According to DFT-PBEsol, amorphous-phase ScSi (amorphized by a melt-quench cycle) (remark: a learned potential made the glass) has a minimum Sc–Sc interatomic distance of 2.61 Å, a d_min(Sc–Si) of 2.45 Å and a minimum Si–Si interatomic distance of 2.28 Å.

At the DFT-PBEsol level, site-exchange disorder in ScAl3 [Pm-3m] (long-range atomic order 0.49, ordered limit 1, random limit 0) shows a shortest Sc–Sc distance of 2.87 Å, a minimum Sc–Al nearest-neighbor distance of 2.79 Å and a shortest Al–Al distance of 2.68 Å.